1. Ce2CdO2Se2 (space group P42/nmc), at 600 K: DFT-r2SCAN median free path ℓ of the phonons that carry heat 7.3 nm, median vg (heat carriers) 2.2 km s⁻¹, median τph (heat carriers) 4.4 ps
2. dibarium trisilicate (space group P21/c, monoclinic), at 300 K: DFT-r2SCAN median free path ℓ of the phonons that carry heat 11 nm, median vg (heat carriers) 2.3 km s⁻¹, median τph (heat carriers) 4.7 ps